| Crystal | Space group | Theory | Result |
|---|---|---|---|
| triclinic Ti₄SnO₁₀ | P-1 | DFT-r2SCAN | ΔEf -3.00 eV/atom |
| cubic BaSrBiInO₆ | F-43m | r²SCAN+rVV10 | theoretical density 7.31 g/cm^3; energy above the convex hull of competing phases 47 meV atom⁻¹; cohesive energy 4.82 eV/atom |